Simulation summary

We ran r2SCAN+rVV10 on the reaction O-Si(SiCl3)Cl2* + H2O → O-Si(SiCl3)Cl(OH)* + HCl (co-reactant's ligand exchange; following O-H* + Si2Cl6 → O-Si(SiCl3)Cl2* + HCl; the grafted Si is bonded to one O of the surface; SiCl3 = trichlorosilyl) on α-cristobalite SiO2(101) with 4.9 single Si-OH groups per nm² (in-plane supercell area 1.63 nm²) and found that its zero-point vibrational energy (ZPVE) correction to the barrier height, measured from the adsorbed state is 0.01 eV, its ZPE correction to the transition state energy, referenced to the separated reactants is 0.10 eV, its ZPE shift of the initial-state adsorption energy (before reaction) is 0.10 eV and its zero-point correction to ΔE_rxn, from the separated reactants to the separated products is -0.03 eV.

When the etch step (*Si)3SiF + HF(g) → (*Si)2SiF2 + *SiH (HF breaking the Si-Si back bond) on Si(111) with every top Si atom bearing a single F (1.15 nm² slab cell) is calculated with r2SCAN+rVV10, the ΔZPE of activation from the adsorbed state is -0.11 eV, the ZPE correction to the transition-state energy (vs. separated reactants) is -0.06 eV, the zero-point energy change upon adsorption prior to reaction is 0.06 eV and the ΔZPE of reaction (separated reactants → product) is 0.03 eV.

When the reaction PH* → P* + H* (decomposition of an adsorbed fragment; the group's H moves to a surface Ge atom that is bonded to its site) bridging neighbouring atoms of two dimers in one row (Ge and Ge) on otherwise clean Si(001)-2×1, with its top layer of Ge (2.36 nm² cell) is calculated with r2SCAN+rVV10 (remark: other bonds change too; the surface rearranged as it relaxed), the zero-point-energy correction to the energy barrier from the initial state of the path is -0.08 eV.